{"formula": "hexafluoroacetylacetone (enol) adsorbed on bare monoclinic HfO2(001)", "case": "coverage 0.95 per nm², intact", "xc": "r²SCAN+rVV10", "remark": "the surface is metastable, as it has a lower form; at best metastable, as a reacted form is lower in r2SCAN+rVV10; a bond of the surface opens", "deformation energy of the surface [eV]": 3.43, "deformation energy of the adsorbate [eV]": 4.23, "interaction energy of the deformed adsorbate and surface [eV]": -11.16, "nonlocal dispersion term of the adsorption energy [eV]": -0.75}